First-principles data

| Compound | Space group | Theory | Result | measured |
|---|---|---|---|---|
| K₄La₃NpSe₈ | R3̄m, no. 166 | r2SCAN+rVV10 | Np spin moment magnitude (with SOC) 3.60 μ_B; net spin magnetic moment including spin–orbit interaction 3.87 μB per formula unit | - |
| HfRa₂S₂Se₂ | I4/mmm, no. 139 | r2SCAN+rVV10 | mean Bader charge on radium atoms 1.53 e; mean Bader charge on hafnium atoms 2.20 e; mean Bader charge on selenium atoms -1.33 e; mean Bader charge on sulfur atoms -1.30 e | - |
| CrGaIrMn | F4̄3m, no. 216 | r²SCAN | Cr-3d N(EF) per eV per Cr atom 0.68; Mn-3d N(EF) per eV per Mn atom 0.23; Ir-5d N(EF) per eV per Ir atom 0.31; Ga-4s N(EF) per eV per Ga atom 0.026; Ga-4p N(EF) per eV per Ga atom 0.20 | - |
| LiMgGe | Pmmn | r²SCAN | interband ε2 at 0.5 eV 4.0; interband ε2 at 0.75 eV 3.5; interband ε2 at 1 eV 2.0; interband ε2 at 1.25 eV 1.6; interband ε2 at 1.5 eV 1.5; interband ε2 at 2 eV 3.3 | - |
| C₁₄H₁₅IO₄S | P1̄, no. 2 | HSE06 | calculated Eg^dir 4.48 eV; calculated band gap in the presence of spin-orbit coupling 4.34 eV; calculated smallest same-k valence-to-conduction gap with SOC 4.44 eV | - |
| TaNbNi | Fddd | r²SCAN | electron occupation of the 5d subshell per tantalum atom 4.0; normalized first moment of the occupied Ta 5d projected density of states about EF -2.14 eV; electron occupation of the 4d subshell per niobium atom 4.3; normalized first moment of the occupied Nb 4d projected density of states about EF -2.11 eV; electron occupation of the 3d subshell per nickel atom 8.7; normalized first moment of the occupied Ni 3d projected density of states about EF -2.78 eV | - |
| AgAu₃Sn₄Sr₂ | P4̄m2, no. 115 | r²SCAN | lightness in the CIE L*a*b* color space 73; redness (a*) 6; b* coordinate in CIELAB colour space -2; CIELAB chroma C* 6 | - |
| PbS | I4/mmm, no. 139 | r2SCAN shifted to the HSE06 gap+SOC | long-wavelength limit of the optical refractive index n∞ 3.37; high-frequency dielectric constant ε∞ 11.4; optical constant n at 589 nm 4.10; birefringence Δn at long wavelengths 0.635; birefringence Δn at 589 nm 1.060; absorption threshold for vertical transitions at α = 1 μm⁻¹ 1.63 eV | PbS (Fm-3m): electronic permittivity 17 (298 K); PbS (galena, Fm-3m): refractive index 4.3 (at 589 nm) |
| FN₃Pa₂ | C2/m, no. 12 | r²SCAN | electron occupation of the 2p subshell per fluorine atom 5.4; occupied F 2p band centre relative to the VBM -6.47 eV | - |
| ZrTiPd2Cu2In2 | P-4m2 | r²SCAN | zirconium electric field gradient (Vzz) -0.89 ×10²¹ V/m²; EFG asymmetry parameter η at the Zr site 0.00; absolute value of eQV_zz/h at the zirconium nucleus 3.77 MHz; frequency of the uppermost Zr NQR line 1.13 MHz; titanium electric field gradient (Vzz) 0.66 ×10²¹ V/m²; EFG asymmetry parameter η at the Ti site 0.00 | - |
| BBr₂CsF₄Pb | P4̄m2, no. 115 | r2SCAN+SOC | spin-orbit-induced spin splitting in the valence band 0.00 meV; k-linear spin-splitting coefficient of the valence band 0.22 eV Å; conduction-band spin splitting 1600 meV | - |
| Br₆CdIr | C2/m, no. 12 | r2SCAN+rVV10 shifted to the HSE06 gap | refractive index at 589 nm in a direction 22° from the a axis 1.76; RI at 589 nm (along b) 1.67; n at 589 nm along the indicatrix axis 42° from the crystallographic c axis 2.17 | - |